Crystal; Case; Method; Remark; Result
β-Si₃N₄(0001) surface with OH and NH densities of 6.0 and 6.0 nm⁻², respectively; "bis(ethylcyclopentadienyl)ruthenium adsorbed on a full inhibitor layer of (dimethylamino)trimethylsilane (bound by SiMe3(NMe2) + H* → SiC3H9* + C2H7N; 2.0 per nm²), less one molecule per cell,, 1.50 nm² supercell"; r2SCAN+rVV10; the slab has a lower form; "shortest Ru–H distance between the molecule and the surface (Ru in the molecule, H in the surface) 2.66 angstrom; precursor Ru height relative to the top of the undisturbed layer (highest heavy atom) 0.9 angstrom; q_Bader of the adsorbed molecule 0.05 e"
OH-terminated amorphous SiO₂ (4.1 OH nm⁻²); bis(cyclopentadienyl)ruthenium adsorbed, 1.45 nm² supercell; r2SCAN+rVV10; "one patch of a glass that a learned potential made; the slab has a lower form"; "shortest Ru–H distance between the molecule and the surface (Ru in the molecule, H in the surface) 2.59 angstrom; q_Bader of the adsorbed molecule 0.10 e"
OH-terminated amorphous Ta₂O₅ (4.7 OH nm⁻²); (2,4-dimethylpentadienyl)(ethylcyclopentadienyl)ruthenium adsorbed, 1.27 nm² supercell; r2SCAN+rVV10; "one patch of a glass that a learned potential made; the slab has a lower form"; "shortest Ru–H distance between the molecule and the surface (Ru in the molecule, H in the surface) 2.57 angstrom; q_Bader of the adsorbed molecule 0.08 e"
amorphous Al2O3 with 7.2 OH per nm²; (benzene)(1,3-cyclohexadiene)ruthenium adsorbed, 1.11 nm² cell; r2SCAN+rVV10; "includes a surface proton's move; one patch of a glass that a learned potential made; the slab has a lower form"; "shortest Ru–H distance between the molecule and the surface (Ru in the molecule, H in the surface) 2.74 angstrom; q_Bader of the adsorbed molecule 0.03 e"